compound, system, functional, remark, segregation energy from an interstitial site in bulk W (negative if bound) [eV]
B at the Σ7 [-111] symmetric tilt boundary with a (321) boundary plane in bcc W, "X_W substitutional at the GB, distance to GB plane 0.6 Å, one X atom per 0.94 nm²", r2SCAN, this method missed its lab check, -1.61